First-principles data

crystal & symmetry & method & frequency of the strongest Raman-active phonon [cm^-1] & area percentage of the strongest Raman peak & Raman scattering efficiency of the most intense mode [×10⁻⁹ per cm per sr] & spectrally integrated Raman efficiency (all bands) [×10⁻⁹ per cm per sr] & isotropic average of the electronic dielectric tensor \\
\hline
trigonal YCuTe$_{2}$ & P3m1, no. 156 & r2SCAN+rVV10 and r2SCAN & 111 & 31 & 3200 & 10000 & 10.79 \\
KTbGeS4 & P21 & r2SCAN+rVV10 and r2SCAN & 384 & 21 & 430 & 2100 & 4.57 \\
tetragonal Tl$_{2}$CdSnTe$_{4}$ & I$\bar{4}$2m, no. 121 & r2SCAN+rVV10 and r2SCAN & 130 & 62 & 45000 & 73000 & 11.68 \\
α-eucryptite (LiAlSiO$_{4}$) & - & r²SCAN & 557 & 15 & 7.5 & 50 & 2.48 \\